formula & space group & case & functional & WF [eV] \\
\hline
Ni$_{3}$B (trinickel boride) & Pnma & (001) surface, spin polarisation off & r2SCAN+rVV10 & 5.1 \\
Mn$_{3}$NiSb$_{3}$ & Pnma & (001) surface & r2SCAN meta-GGA & 4.5 \\